* As2 F2 O8 Sr1 V2 in P1: Boltzmann equation in r²SCAN+U coherence fraction κ_C/κ_L at 300 K (r2SCAN+U, BTE) 11.17 %, mean phonon Γ/ω at 300 K (r2SCAN+U BTE) 1.97 %
* F2 O9 Pb2 Ti4 in C2/m: Boltzmann equation in r²SCAN+U coherence fraction κ_C/κ_L at 300 K (r2SCAN+U, BTE) 39.12 %, κ_L,max/κ_L,min at 300 K from the r²SCAN+U phonon BTE 1.75, lattice thermal conductivity along the least conductive direction at 300 K (BTE, r2SCAN+U) 1.61 W/(m·K), mean phonon Γ/ω at 300 K (r2SCAN+U BTE) 5.10 %, r2SCAN+U BTE lattice thermal conductivity κ_lat at 300 K, averaged over x, y and z 2.03 W/(m·K)
* NiTeO4 in P21/c: Boltzmann equation in r²SCAN+U coherence fraction κ_C/κ_L at 300 K (r2SCAN+U, BTE) 1.14 %, mean phonon Γ/ω at 300 K (r2SCAN+U BTE) 0.91 %
* Mg2 Mo3 O8 in P63mc: Boltzmann equation in r²SCAN+U coherence fraction κ_C/κ_L at 300 K (r2SCAN+U, BTE) 1.90 %, κ_L,max/κ_L,min at 300 K from the r²SCAN+U phonon BTE 1.87, lattice thermal conductivity along the least conductive direction at 300 K (BTE, r2SCAN+U) 12.07 W/(m·K), mean phonon Γ/ω at 300 K (r2SCAN+U BTE) 0.80 %, mean phonon thermal conductivity κ_ph at 300 K calculated using r2SCAN with a Hubbard U correction 19.1 W/(m·K)
* Cu1 Mn1 O6 Sr3 in C2/c: Boltzmann equation in r²SCAN+U coherence fraction κ_C/κ_L at 300 K (r2SCAN+U, BTE) 7.49 %, mean phonon Γ/ω at 300 K (r2SCAN+U BTE) 1.83 %
* β-aluminum titanate: Boltzmann equation in r²SCAN+U coherence fraction κ_C/κ_L at 300 K (r2SCAN+U, BTE) 6.74 %, κ_L,max/κ_L,min at 300 K from the r²SCAN+U phonon BTE 1.12, lattice thermal conductivity along the least conductive direction at 300 K (BTE, r2SCAN+U) 11.61 W/(m·K), mean phonon Γ/ω at 300 K (r2SCAN+U BTE) 2.44 %, mean phonon thermal conductivity κ_ph at 300 K calculated using r2SCAN with a Hubbard U correction 12.4 W/(m·K) [expt.: thermal conductivity 2 W/(m K) (tialite, ceramic, sintered at 1500 C, density only 2.9-3.0 g/cm3)]
* B2 Cr1 O6 Y1 in R-3: Boltzmann equation in r²SCAN+U coherence fraction κ_C/κ_L at 300 K (r2SCAN+U, BTE) 2.51 %, mean phonon Γ/ω at 300 K (r2SCAN+U BTE) 1.16 %
* Co2Mn3O8 in Pmn21: Boltzmann equation in r²SCAN+U coherence fraction κ_C/κ_L at 300 K (r2SCAN+U, BTE) 1.67 %, mean phonon Γ/ω at 300 K (r2SCAN+U BTE) 0.81 %